Computed values

Compound, Space group, Case, Functional, Remark, Result
Sn3SSe5, #8, -, PBE+D3(BJ), -, reciprocal of the direction-averaged inverse hole effective mass 0.611 m_e
AlGa7Sb3As5, #6, -, r2SCAN, -, reciprocal of the direction-averaged inverse hole effective mass 0.110 m_e
ordered SnS0.5Se1.5, #11, -, LAK, -, reciprocal of the direction-averaged inverse hole effective mass 0.472 m_e
Sc2BaB2O7, #155, -, optB88-vdW, -, reciprocal of the direction-averaged inverse hole effective mass 2.622 m_e
ordered InSe0.5S0.5, #160, "free-standing 2D crystal, 2 layers", PBE+D3, -, reciprocal of the direction-averaged inverse hole effective mass 2.708 m_e
MoWS2Te2, #8, -, PBE+D3(BJ), -, reciprocal of the direction-averaged inverse hole effective mass 0.868 m_e; Voigt–Reuss–Hill shear modulus 42.22 GPa; Hill Young's modulus E_H 103.1 GPa; Hill-averaged Poisson ratio 0.221
CaSbAsO6, P312, -, PBE+D3, doubtful, reciprocal of the direction-averaged inverse hole effective mass 3.561 m_e
BiSnSbTe4, #160, -, PBEsol, doubtful: the gap is so narrow that the bands may be inverted, reciprocal of the direction-averaged inverse hole effective mass 0.068 m_e
Cd2Y2KCsN4, #121, -, PBEsol, doubtful: the gap is so narrow that the bands may be inverted, reciprocal of the direction-averaged inverse hole effective mass 1.730 m_e
PbSrCs2F6, #225, -, r²SCAN+rVV10, -, reciprocal of the direction-averaged inverse hole effective mass 1.221 m_e
zincblende AlP, -, -, GLLB-SC, -, reciprocal of the direction-averaged inverse hole effective mass 0.392 m_e
ordered MoS1.5Se0.5, #11, "free-standing 2D crystal, 1 layer", r²SCAN+D3(BJ), doubtful, reciprocal of the direction-averaged inverse hole effective mass 3.099 m_e
In4ScAlAs6, P3m1, -, r2SCAN, -, reciprocal of the direction-averaged inverse hole effective mass 0.197 m_e
PbMgO2, #99, "free-standing 2D crystal, 1 layer", rev-vdW-DF2, -, reciprocal of the direction-averaged inverse hole effective mass 0.821 m_e
Cd6TeS3Se2, #8, -, PBE, doubtful, reciprocal of the direction-averaged inverse hole effective mass 0.252 m_e
Al2ScYN4, #47, -, LDA, -, reciprocal of the direction-averaged inverse hole effective mass 0.303 m_e; frequency of the highest optical mode at Γ in the computed cell 736.5 cm-1
LuY2Bi3O9, #157, -, PBE, -, reciprocal of the direction-averaged inverse hole effective mass 0.592 m_e; formation energy referenced to the P3m1 phases of BiYO3 and BiLuO3 0.460 meV/atom
In2AlGa2As4Sb, Cm, -, r2SCAN, -, reciprocal of the direction-averaged inverse hole effective mass 0.103 m_e; formation energy referenced to the Cm phases of In2Ga3As4Sb and In2Al3As4Sb 0.216 meV/atom
NbTaScYO8, #3, -, PBEsol, -, reciprocal of the direction-averaged inverse hole effective mass 1.984 m_e; formation energy referenced to the P2 phases of YScTa2O8 and YScNb2O8 1.306 meV/atom
Sb2STe2, R3m, -, LDA (VWN), -, reciprocal of the direction-averaged inverse hole effective mass 0.228 m_e
ordered SnS1.4Se0.6, #8, "free-standing 2D crystal, 1 layer", PBE+D3(BJ), -, reciprocal of the direction-averaged inverse hole effective mass 0.385 m_e
Mg2Cd2Zn2S5O, Cm, -, PBE+D3(BJ), -, reciprocal of the direction-averaged inverse hole effective mass 0.578 m_e; formation energy referenced to the Cmc21 phases of MgCdZnO3 and MgCdZnS3 23.05 meV/atom
InSc3Y2N6, #6, -, PBE, -, reciprocal of the direction-averaged inverse hole effective mass 0.397 m_e; formation energy referenced to the Cmcm phases of YSc2N3 and YIn2N3 13.96 meV/atom
Nb2Ta2Sr2Ba3O15, #156, -, PBEsol, -, reciprocal of the direction-averaged inverse hole effective mass 1.474 m_e; frequency of the highest optical mode at Γ in the computed cell 853.0 cm-1